Calculated properties

Q: What does ωB97M-V//r2SCAN+rVV10 give for the ligand transfer F* + SiH2Cl2 → Cl* + SiH2FCl, which hands Cl to a top Al atom (originally bonded to 3 O and 3 F) on fluorinated α-Al2O3(0001), with 15.3 F per nm² (1.37 nm² cell) (remark: r2SCAN+rVV10 missed its lab check on barriers; a surface atom is also pulled from its site)?
A: The intrinsic barrier from the adsorbed state is 2.97 eV, the saddle-point energy relative to the separated reactants is 2.68 eV, the reverse activation barrier relative to the adsorbed products is 0.99 eV and the maximum energy climb along the path through desorption, from any state to a later one is 2.97 eV.

Q: What does r2SCAN+rVV10 give for one Ar atom in non-crystalline CaMgSi2O6 (lowest-energy interstitial site of one cell, centre 2.84 Å from the nearest pristine host atom, shortest contact with the host Ar···O 2.93 Å) (remark: not checked against measurements; a learned potential made the glass)?
A: The E_sol (vs. free gas, < 0 if bound) is -0.19 eV and the ZPE term in the dissolution energy is 0.02 eV.

Q: What does PBEsol ΔSCF on r2SCAN+rVV10 geometries give for a surface Cu atom (bonded to 8 Cu, and to N of the adsorbate; level with the adsorbate-free surface's top heavy atom; one of 4 alike) beside reacted NF3 (split into FN (on Cu) and 2 × F (on Cu)) on adsorbate-free Cu(100) (adsorption density 0.99 nm⁻²) (remark: its lab check passed, but had no case like this; other products may be lower)?
A: The Cu 2p3/2 binding energy (referenced to the Fermi level, calibrated to one measured line) is 932.52 eV and the Cu 2p3/2 core-level shift with respect to the substrate line is -0.29 eV.

Q: What does HSE06 on r2SCAN geometries give for an O atom (bonded to 2 In and 2 Zn; 3.18 Å from the defect) at an O vacancy holding one H (charge -1; as H on metal; the missing O was bonded to 1 Ga and 3 Zn; nearest metals Ga at 1.8 Å, Zn at 1.9 Å, Zn at 2.5 Å, Zn at 2.9 Å and Zn at 3.3 Å) in a-InGaZnO (In:Ga:Zn = 2:1:3) (remark: such values missed their lab check; a learned potential made the glass; it may ionize in a larger cell; metals trap two of the electrons, and in HSE06 such forms are almost never as stable as charge +1)?
A: The ¹⁷O C_Q is 1.63 MHz.

Q: What does PBEsol on r2SCAN geometries give for Y at the Al position in Mo3Al intermetallic in Pm-3n (remark: not checked against measurements)?
A: The solution energy of Y relative to bulk Y and bulk Al is 3.65 eV.

Task: estimate the rev-vdW-DF2 result for the band of the scissor of NH2 bonded to Hf (mixed with the scissor of NH2 bonded to Hf and Si; 2 modes per cell) at the reacting site after the step N-H* + N-Hf(NH2)3* → (N)2Hf(NH2)2* + NH3 (earlier: HfCl4 binds at N-H and loses Cl as HCl, then NH3 replaces the grafted group's Cl with NH2, releasing HCl (three times)) on β-Si3N4(0001) covered with NH2 (6.0 nm⁻²) and NH (6.0 nm⁻²) (1.5 nm² surface cell) (remark: not checked against measurements; the product may have lower forms).
Answer: surface-normal component of the infrared intensity per cell 68 km/mol

Q: What does B3LYP-D4/C-PCM give for the aqueous cleavage of the W-O bond of WO2(OH)-OWO2OH (a cluster model of WO3) by H3PO4 (1 further explicit water, etchant at 1 mol/L, a path on which the metal first binds the new group) (remark: this method missed its lab check; the metal has fewer neighbors than in many solids, so may react far more easily than its film; the metal may hold too few waters; ωB97M-V's barriers on metals are below measured ones; forms with a further bridge, which can be much lower, were left out)?
A: The increase in Gibbs energy at 25 °C across the pair of points setting the barrier in ωB97M-V is 52.8 kJ/mol.

Task: estimate the DFT (r2SCAN) result for an extra Y atom in organosilicate glass (SiCOH) with one methyl group to each Si (charge 0, mean over cells' lowest sites) (remark: the glass is a bond-switching model).
Answer: QB(Y) 2.04 e and total magnetic moment 1 μB